First-principles data

Compound & Space group & Method & Remark & net magnetization [μ_B/atom] & measured \\
\hline
MgLiF3 & No. 62 & r2SCAN meta-GGA & - & 0.00 & - \\
VMnCsF6 & No. 74 & r2SCAN+U & - & 0.00 & - \\
Mo2TaB6 & No. 191 & DFT (PBE) & - & 0.00 & - \\
Cu5Ba3O10 & No. 2 & r2SCAN meta-GGA & - & 0.00 & - \\
CeKO2 & No. 166 & r2SCAN meta-GGA & - & 0.25 & - \\
GaMnSb2O6 & No. 2 & r2SCAN+rVV10 & - & 0.00 & - \\
Cu2Li4Na3Br11 & No. 2 & r2SCAN meta-GGA & - & 0.00 & - \\
hematite (iron sesquioxide) & - & r2SCAN meta-GGA & - & 0.00 & saturation moment per atom 0.002 μB (α (hematite), in a saturating field, along perpendicular to [111], weak ferromagnetic moment of canted antiferromagnet) \\
BiYBa2O6 & No. 12 & r2SCAN meta-GGA & - & 0.00 & - \\
Ca6CoP4 & P63mc & r2SCAN meta-GGA & - & 0.09 & - \\
half-Heusler PdLuSb & - & r2SCAN meta-GGA & - & 0.00 & - \\
P2SeS2 & No. 8 & r2SCAN+rVV10 & - & 0.00 & - \\
LaOsSn & C2/m & r2SCAN meta-GGA & - & 0.00 & - \\
BiPb2Eu3Li3 & No. 187 & r2SCAN meta-GGA & the magnetic order is undecided & 2.34 & - \\
RbKTbNbO5 & P4/nmm & r2SCAN meta-GGA & 4f moments left out & 0.00 & - \\
H4Si4B2O9 & No. 1 & DFT (PBE) & - & 0.00 & - \\
MoWI2Br4 & No. 5 & r2SCAN+U & - & 0.00 & - \\
Be2MgH6 & No. 72 & r2SCAN meta-GGA & - & 0.00 & - \\
lanthanum cobalt oxide & No. 6 & HSE06 hybrid DFT & - & 0.20 & LaCoO3 (phase not stated): saturation moment per atom 0.14 μB (epitaxial film under tensile strain) \\
BiSrO2Cl & No. 107 & r2SCAN+rVV10 & - & 0.00 & - \\
FeMoO5P & No. 62 & r2SCAN+U & - & 0.12 & - \\
Bi2I3Cl3 & No. 43 & r2SCAN+rVV10 & - & 0.00 & - \\
quartz-type gallium orthophosphate & - & r2SCAN meta-GGA & - & 0.00 & - \\
InZn2Gd & No. 51 & r2SCAN meta-GGA & - & 0.00 & - \\